Computed values

* RhH/RhAl(110) with mixed Al/Rh termination: rev-vdW-DF2 (remark: this method missed its lab check) formation energy with respect to solid Rh and gas-phase H2 0.53 eV
* Si(001)-2×1 surface without adsorbates, band of the rock of SiH2 bonded to Si (mixed with the wag of SiH2 bonded to Si; one mode per cell) at the reacting site after the step Si2H6(g) → Si2H5* + H* (at the two atoms of one dimer (bare Si and bare Ge)), 2.4 nm² per periodic cell: DFT (PBEsol) (remark: not checked against measurements; the product may have lower forms) surface-normal component of the infrared intensity per cell 10 km/mol
* Cu (space group Fm-3m), free-standing 0.62 nm thick (111) film, 3 atomic layers, with 9 O atoms/nm² adsorbed in an ordered layer on the top face, 300 K, current along [1-21]: DFT (r2SCAN) (remark: not checked against measurements; magnetic here, unlike the bulk, perhaps spuriously; functionals differ widely on its moments) Sharvin conductance per unit width with EF shifted by -0.2 eV 6.03 G₀/nm, Sharvin conductance per unit width with EF shifted by -0.1 eV 6.26 G₀/nm, Sharvin conductance per unit width with EF shifted by +0.1 eV 5.85 G₀/nm, Sharvin conductance per unit width with EF shifted by +0.2 eV 6.36 G₀/nm
* hydroxylated m-HfO2(-111) with 2.3 terminal and 2.3 bridging OH groups per nm², band of the O-H stretch of hydrogen-bonded OH bonded to two Hf (the higher in wavenumber of 2 such; one mode per cell) at the reacting site after the step O-H* + HfI4 → O-HfI3* + HI, 1.3 nm² per periodic cell: rev-vdW-DF2 (remark: such values missed their lab check in r2SCAN+rVV10; the product may have lower forms) vibrational frequency in the harmonic approximation 3375 1/cm
* CCHCCHC(ads) → CCHC(ads) + CHC(ads) on Ru(0001): RPBE//rev-vdW-DF2 (remark: not checked against measurements) reaction energy at infinite separation of the adsorbed species 0.13 eV
* gas-phase reaction AlH2I → AlHI + H: a collision-limit estimate on CCSD(T)//PBE0-D3(BJ) with Lindemann falloff (remark: not checked against measurements) log10 of the upper-bound first-order rate constant (s⁻¹) at 300 °C under 100 Pa of N2 -19.2
* *CH3CH2I → *CH2CH2I + *H over Mo(110): harmonic transition-state theory on rev-vdW-DF2 (remark: this method missed its lab check on barriers; the path may rise further; only an estimate, as no saddle converged; further bonds break past the saddle) lg(k_fwd/s⁻¹) at 200 °C 9.9, lg(k_fwd/s⁻¹) at 300 °C 10.3, lg(k_fwd/s⁻¹) at 400 °C 10.6, log10 of the reactive sticking coefficient at 300 °C 0.0
* alpha-quartz silica (space group P3221), vacant Si site (Va_Si), charge -3, spin 1/2, about C1 symmetry, nucleus: Si with 4 O at 1.61 to 1.62 Å, part of the defect, 3.88 Å from the atom with the most spin: hybrid DFT (HSE06) (remark: HSE06, which gave the structure, may spread the hole too far; the isotropic part lacks core polarization) ²⁹Si isotropic hyperfine coupling constant 0.03 MHz, anisotropic part b of the silicon-29 hyperfine interaction (where A∥ = a + 2b) -0.22 MHz
* hcp Mg (space group P63/mmc), r2SCAN structure: HSE06 + Boltzmann transport with a constant mean free path (remark: the same calculation in r2SCAN missed its lab check) Hall carrier concentration nH at 295 K (from the magnitude of the mean RH) 49.4 ×10²² cm⁻³, μH(295 K) per nm of mean free path 0.124 cm²/(V s)
* polar orthorhombic ZrO2 (space group Pca2_1) with 12.5% of the cations replaced by Sc and 12.5% by Ta, stress-free cell, one SQS of composition Zr24Sc4Ta4O64, uniform +P to -P reversal, polar ↔ spacer layers: DFT (r2SCAN) (remark: not checked against measurements; another path to the same state is lower) ΔEsw (switching barrier) 53.3 meV per formula unit
* amorphous Ga-Zn oxide (Ga:Zn = 1:2), Zn atom (bonded to 4 O; 3.14 Å from the defect) at an O vacancy (charge 0; the missing O was bonded to 1 Ga and 3 Zn; nearest metals Zn at 1.5 Å, Ga at 1.7 Å, Zn at 2.0 Å, Zn at 3.1 Å and Zn at 3.2 Å): LAK on r²SCAN geometries (remark: such values missed their lab check; a learned potential made the glass) electric quadrupole interaction constant C_Q(⁶⁷Zn) -27.4 MHz
* OSG (SiCOH) with a Si-CH2-Si to Si-O-Si ratio of 1:3 (Si32C16O48H32 cell), one CO molecule, at the transition state in the bottleneck of one simulation cell, within a ring of 7 Si and 7 O, centered 2.46 Å from the nearest atom of the unperturbed glass, shortest contact C···O 2.69 Å: r²SCAN+rVV10 (remark: the glass is a bond-switching model) largest harmonic wavenumber of the guest species with the host immobilized 2150 1/cm, 2nd highest harmonic vibrational wavenumber of the guest in the rigid glass 280 1/cm, 3rd highest harmonic frequency of the guest (host atoms fixed) 220 1/cm, ω_harm of the guest (4th highest mode, fixed host) 180 1/cm, ω_harm of the guest (5th highest mode, fixed host) 170 1/cm
* amorphous MoO3 with 4.1 OH per nm² (a model of molybdenum's native oxide), reaction O-H* + MoO2Cl2 → O-MoO2Cl* + HCl at a full inhibitor layer of aniline (bound by aniline + OH* → C6H6N* + H2O; 2.7 per nm²), less one molecule per cell,, 1.46 nm² cell: r²SCAN+rVV10 (remark: not checked against measurements; from a constrained structure, not a true saddle; one patch of a glass that a learned potential made) ΔE‡ relative to the separated reactants -0.16 eV, shift of the transition-state energy by the inhibitor, inhibited less uninhibited surface, each at its best site -0.19 eV
* In-Ga-Zn oxide (amorphous, 5:1:3 metal atomic ratio), Ga atom (bonded to 4 O at 1.80 to 1.92 Å), undefected host, quenched structure no. 1: DFT (r2SCAN) (remark: such values missed their lab check; a learned potential made the glass) ⁷¹Ga quadrupole coupling constant (C_Q) -19.1 MHz, quadrupolar asymmetry parameter ηQ 0.32
* wurtzite ZnO (space group P63mc), F on O's site next to a vacancy of Zn, charge 0, spin 1/2, about C1 symmetry, nucleus: O with 3 Zn at 2.00 to 2.01 Å, with the most spin: PBEsol on HSE06 geometries ¹⁷O A_iso -16.3 MHz, electron–nuclear dipolar coupling constant T for ¹⁷O (A∥ = A_iso + 2T) -55.8 MHz, ¹⁷O quadrupolar coupling constant CQ -2.77 MHz, Voronoi spin population of the atom 0.390 electrons
* a free-standing (11-20) film of 8 cation layers cut from α (corundum, R-3c) Al2O3, indexed on a 4.8 × 4.8 × 13.0 Å cell, bare: r²SCAN+rVV10 (remark: not checked against measurements) surface energy σ (mean of both faces) 2.5 J m-2, energy relative to the bulk α (corundum, R-3c) phase 351.3 meV per cation, magnitude of the vacuum-level offset between the two faces 0.00 eV
* Pca2₁ HfO2 with 6.25% Si on the cation sites, (001)-oriented film at -2% biaxial strain, single Hf30Si2O64 special quasirandom structure, lowest unconstrained polarization-switching path found for 32 formula units: HSE06 on r²SCAN+rVV10 geometries (remark: the saddle is unconfirmed) calculated band gap (at the transition state) 6.1 eV
* Si–Si bond oxidation by H2O2 in water (SiH2(OH)-Si(SiH3)2GeH3 cluster model of SiGe), extra explicit H2O: 3, etchant: 1 mol/L, reaction type: multistep oxidation: B3LYP-D4/C-PCM (remark: this method missed its lab check) Gibbs free energy increase at 25 °C between the two points that define the ωB97M-V barrier 77.3 kJ/mol
* amorphous Ta2O5 with 4.7×10¹⁴ OH/cm², H2O adsorbed on a full inhibitor layer of trimethoxy(propyl)silane (bound by Si(nPr)(OMe)3 + H* → SiC5H13O2* + CH4O; 1.6 per nm²), in-plane cell area 1.27 nm²: transition-state theory on rev-vdW-DF2//r²SCAN+rVV10 (remark: r2SCAN+rVV10 missed its lab check on layers' densities and losses; one patch of a glass that a learned potential made; the slab has a lower form) Arrhenius activation energy for molecular desorption (250 °C) 0.40 eV, lg(k_des/s⁻¹), molecular desorption, T = 150 °C 10.7, lg(k_des/s⁻¹), molecular desorption, T = 250 °C 11.7, lg(k_des/s⁻¹), molecular desorption, T = 350 °C 12.3, lg(k_des/s⁻¹), molecular desorption, T = 450 °C 12.7
* low-density a-InGaZnO4 (ρ = 5.24 g/cm³), Zn atom (bonded to 4 O at 1.86 to 2.12 Å), undefected host, quenched structure no. 3: HSE06 on r²SCAN geometries (remark: such values missed their lab check; a learned potential made the glass) electric quadrupole interaction constant C_Q(⁶⁷Zn) 26.6 MHz
* bare RuAl(110), surface Al atom (bonded to 6 Ru and 3 Al, and to O of the adsorbate; 0.1 Å above the adsorbate-free surface's top heavy atom) beside intact adsorbed SO2, coverage 1.00 per nm²: r²SCAN+rVV10 shortest Al–Ru bond length 2.53 angstrom, Al-Ru bond length (max) 2.75 angstrom, smallest bonded Al–Al distance 2.93 angstrom, longest Al–Al bond length 2.98 angstrom, Al–O bond length to the adsorbate 1.87 angstrom
* cyclo[CH(Si)CHCHCHCH] adsorbate on CsCl-type RuSi(110), Ru/Si-terminated: optB88-vdW//rev-vdW-DF2 (remark: the same calculation in rev-vdW-DF2 missed its lab check; some starts fell apart, so it may be short-lived) E_form (ref. SiH4(g), CH4(g), H2(g)) 4.94 eV
* amorphous Ga-Zn mixed oxide with a molar Ga-to-Zn ratio of 1:5, metal with the most spin at interstitial H (charge 0; with a neutral H atom or a hole on O): HSE06 on r²SCAN geometries (remark: a learned potential made the glass; the isotropic part lacks core polarization; such forms are almost never the stable ones; some sites aren't minima in HSE06; some sites ionize in HSE06) isotropic ⁶⁷Zn hyperfine coupling (mean over 9 sites where that is Zn) -45.0 MHz, isotropic ⁶⁷Zn hyperfine coupling (lowest of 9 sites where that is Zn) -88.0 MHz, isotropic ⁶⁷Zn hyperfine coupling (highest of 9 sites where that is Zn) 4.0 MHz, scatter (1σ) of the isotropic ⁶⁷Zn hyperfine coupling (over 9 sites where that is Zn) 31 MHz, isotropic ⁶⁷Zn hyperfine coupling (mean over the 3 sites where it's bonded to 3 O and 1 H) -27.0 MHz, isotropic ⁶⁷Zn hyperfine coupling (mean over the 6 sites where it's bonded to 4 O and 1 H) -55.0 MHz
* the gas-phase ion-pair formation e⁻ + CoCp(OH2) → Co(OH2)⁺ + Cp⁻ + e⁻: ωB97M-V//ωB97X-D3(BJ) (remark: not checked against measurements; an electronic state is unsure) thermochemical threshold Eth(0 K) 7.64 eV